| compound | space group | method | result |
|---|---|---|---|
| Li4Mg3Hg2 | R3 | r2SCAN | D<sub>calc</sub> 4.88 g/cm^3; cohesive energy per atom 1.59 eV atom⁻¹; electronic density of states at the Fermi level N(E<sub>F</sub>) 0.29 per eV per atom |
| hexagonal Os<sub>3</sub>ScB<sub>4</sub> | No. 176 | r2SCAN | shear modulus of elasticity 141 GPa; Young's modulus E 366 GPa |
| orthorhombic MnTcP<sub>2</sub> | No. 31 | r2SCAN | D<sub>calc</sub> 6.72 g/cm^3; energy above the lowest-energy combination of other phases -40 meV atom⁻¹; cohesive energy per atom 4.70 eV atom⁻¹; electronic density of states at the Fermi level N(E<sub>F</sub>) 0.36 per eV per atom |
| tetragonal Ga<sub>2</sub>Co<sub>2</sub>Pa | No. 139 | r2SCAN | magnetization M 0.0 μB/atom |
| monoclinic VBrCl<sub>2</sub> | No. 12 | r2SCAN | cell volume per atom 26 Å³ per atom |
| orthorhombic WYN<sub>3</sub> | No. 40 | r2SCAN, on the structure from r2SCAN, of the electrons alone, at long wavelengths | n<sub>r2SCAN</sub> 2.993; r2SCAN birefringence 0.390 |
| LiZnSbO4 | Imma | r2SCAN+rVV10 | cell volume per atom 11 Å³ per atom |
| orthorhombic AlBaLi<sub>3</sub>Te<sub>4</sub> | No. 23 | HSEsol | formation energy from the elements -1.2 eV atom⁻¹ |